Computed values

tetragonal YTi2Rh3(101) surface [#123], 8.8 Å thick film
functional: LDA
vacuum work function: 3.9 eV

La2Pd6Zn [P-3m1], (0001) surface, 11.7 Å film
functional: BEEF-vdW
vacuum work function: 4.7 eV

orthorhombic Hf2ZrN(100) surface [#65], 7.2 Å thick film
functional: N12
vacuum work function: 3.7 eV

hexagonal Ti4AuInC2(11-20) surface [#187], 4.6 Å thick film
functional: HSE06
vacuum work function: 3.7 eV

tetragonal Ba4SrAu5(110) surface [#123], 5.5 Å thick film
functional: r2SCAN
vacuum work function: 2.2 eV

orthorhombic IrPdSi2(110) surface [#26], 9.0 Å thick film
functional: vdW-DF
vacuum work function: 4.5 eV

Ir3Si, (101) film, about 11 Å thick, with Pt for the outermost Ir
functional: optB88-vdW
vacuum work function: 5.3 eV

VWGeSi3 [P4mm], (110) surface, 4.5 Å film
functional: r²SCAN+SOC
vacuum work function: 4.4 eV

orthorhombic LaRh2Zn5(010) surface [#71], 11.2 Å thick film
functional: r2SCAN
vacuum work function: 4.0 eV

rhombohedral YSc2Pd4Zn(11-20) surface [#166], 9.1 Å thick film
functional: HISS
vacuum work function: 3.5 eV

Ta2W, (110) film, about 9 Å thick ({611} on the underlying cubic axes)
functional: LDA
vacuum work function: 4.4 eV

tetragonal LaCuAuGe2(100) surface [#119], 4.3 Å thick film
functional: r2SCAN
vacuum work function: 4.1 eV